Computed values

According to r2SCAN-D4//ωB97X-D3(BJ), the gas-phase dissociative ionization e⁻ + WS2 → WS + S⁺ + 2 e⁻ (remark: not checked against measurements; a ground state's spin is unsure) has a 0 K thermochemical threshold energy of 16.13 eV.

At the B2GP-PLYP-D3(BJ)//ωB97X-D3(BJ) level, the gas-phase dissociative ionization e⁻ + SnMe3(O2CH) → SnMe3 + O2CH⁺ (rearranged) + 2 e⁻ (remark: not checked against measurements) shows a 0 K thermochemical threshold energy of 11.79 eV.

At the r2SCAN-D4//ωB97X-D3(BJ) level, the gas-phase DEA reaction CO2 + e⁻ → CO + O⁻ (remark: not checked against measurements) shows a 0 K thermochemical threshold energy of 4.36 eV.

According to r2SCAN-D4//ωB97X-D3(BJ), the formation of the H2O⁺/GeF4⁻ ion pair in electron collisions with free GeF4(OH2) molecules (remark: not checked against measurements) has a 0 K thermochemical threshold energy of 11.14 eV.

At the PBE0-D3(BJ)//ωB97X-D3(BJ) level, the gas-phase ion-pair formation e⁻ + Ti(CF3)(OMe)3 → Ti(OMe)3⁺ + CF3⁻ + e⁻ (remark: not checked against measurements) shows a 0 K thermochemical threshold energy of 7.60 eV.

According to r2SCAN-D4//ωB97X-D3(BJ), the gas-phase dissociative ionization e⁻ + iPr → C3H6 + H⁺ + 2 e⁻ (parent molecule: isopropyl radical) (remark: not checked against measurements) has a 0 K thermochemical threshold energy of 15.37 eV.

At the ωB97M-V//ωB97X-D3(BJ) level, ion-pair production in the gas phase (e + TiF4(CO) → TiF3(CO)⁺ + F⁻ + e) (remark: not checked against measurements) shows a 0 K thermochemical threshold energy of 10.37 eV.

According to ωB97M-V//ωB97X-D3(BJ), the gas-phase dissociative electron attachment e⁻ + ZrF(NMe2)2 → Zr(NMe2)2⁻ + F (remark: not checked against measurements) has a 0 K thermochemical threshold energy of 6.56 eV.

According to ωB97M-V//ωB97X-D3(BJ), the gas-phase dissociative ionization e⁻ + InF(NH2)2 → In(NH2)2 + F⁺ + 2 e⁻ (remark: not checked against measurements) has a 0 K thermochemical threshold energy of 22.35 eV.

At the B2GP-PLYP-D3(BJ)//ωB97X-D3(BJ) level, the gas-phase electron-impact dissociative ionization e + AsO2I → AsO2⁺ + I + 2e (remark: not checked against measurements) shows a 0 K thermochemical threshold energy of 12.31 eV.

According to ωB97M-V//ωB97X-D3(BJ), the gas-phase ion-pair formation e⁻ + Te(iPr) → Te⁻ + iPr⁺ + e⁻ (remark: not checked against measurements; a structure keeps a stray imaginary mode) has a 0 K thermochemical threshold energy of 7.39 eV.

At the ωB97M-V//ωB97X-D3(BJ) level, e + Zr(SiCl3)Cl3 → Zr(SiCl3)Cl2⁻ + Cl (gas-phase dissociative attachment, rearranged anion) (remark: not checked against measurements) shows a 0 K thermochemical threshold energy of 0.84 eV.

At the CCSD(T)//ωB97X-D3(BJ) level, dissociative ionization of gaseous CH2FCHF2 to CHF2⁺ + CH2F + 2e⁻ by electron impact (parent molecule: 1,1,2-trifluoroethane) shows a 0 K thermochemical threshold energy of 12.68 eV.

At the r2SCAN-D4//ωB97X-D3(BJ) level, the gas-phase ion-pair formation e⁻ + InMe(NMe3) → In(NMe3)⁺ + CH3⁻ + e⁻ (remark: not checked against measurements) shows a 0 K thermochemical threshold energy of 7.07 eV.

At the r2SCAN-D4//ωB97X-D3(BJ) level, the gas-phase ion-pair formation e⁻ + InMe3(SMe2) → InMe3⁻ + Me2S⁺ + e⁻ (remark: not checked against measurements) shows a 0 K thermochemical threshold energy of 8.62 eV.

At the PBE0-D3(BJ)//ωB97X-D3(BJ) level, the gas-phase dissociative ionization e⁻ + Mo(tBu)F5 → Mo(tBu)F4⁺ (as loosely held pieces) + F + 2 e⁻ (remark: not checked against measurements) shows a 0 K thermochemical threshold energy of 11.20 eV.